Calculated properties

Within r2SCAN, Ta_Al at the (111) SISF in cubic Al₃Sc (Pm3̄m) (with a shift of 1/3[-1-12]) is found to have a shortest interatomic distance from Ta at the site adjacent to the fault plane (closest site) of 2.785 Å, a Q_Bader(Ta), far from the fault of -0.73 e, a dNN(Ta) far from the fault of 2.821 Å and a relaxation volume Ω_rel in the bulk-like region distant from the fault of 6.6 Å³.